First-principles data

Within DFT-r2SCAN, AgSbH6 in P4/mmm, #123 (P4/mmm order with 33% unlike pairs) is found to have a density of 3.732 g/cm³ and a mean distance to the nearest neighbour of 1.848 Å.

Mn5WTi4 in P4/mmm, #123 was studied in rev-vdW-DF2, where its density of states within about 0.2 eV of the Fermi level equals 0.929 states/eV per atom and its largest spin moment on one atom equals 0.001 μB.

Within DFT-HSE06, RuTiBa4O8 in Cmmm, #65 is found to have a volume of 15.3 Å³ per atom.

Within SG4, Pd4Cu5 in I4/mmm is found to have a formation energy of -0.07 eV per atom.

MnPtO4 in C2/m was studied in BEEF-vdW, where its bulk modulus equals 56 GPa.

PuLi3O4 in I4/mmm, #139 was studied in r²SCAN+SOC (remark: doubtful), where its density of states within about 0.2 eV of the Fermi level equals 0.217 states/eV per atom.

Al2CuAgAu4 in R-3m, #166 was studied in AM05, where its theoretical band gap equals 0.00 eV.

Within DFT-PBEsol, Zn2Ir4TiHf in I-4m2, #119 (+0.8% biaxial strain in the (001) plane) is found to have a theoretical band gap of 0.00 eV.